Calculations on YScTl2Se4 in P2/m with vdW-DF-cx yield an effective mass of electrons of 0.78 m₀.

Calculations on Mo1 O9 Pb3 Y2 in P-3m1, #164 with r2SCAN yield an effective mass of electrons of 0.66 m₀.

Calculations on Rb2KNaCu2P2 in Pm with PBEsol yield an effective mass of electrons of 0.43 m₀.

Calculations on Ag1 As1 Na2 S4 in Pmn2₁, #31 with r2SCAN yield an effective mass of electrons of 0.36 m₀.